DFT results

monoclinic ZrO2, gallium at the zirconium position, charge 0, spin 1/2, about C1 symmetry, nucleus: Zr with 7 O at 2.05 to 2.29 Å, 2.29 Å from the atom with the most spin | DD-PBE0 on HSE06 geometries (remark: a lower, rearranged state exists; the isotropic part is numerically unsure by about 3 MHz; the isotropic part lacks core polarization) | isotropic ⁹¹Zr HFCC 8.66 MHz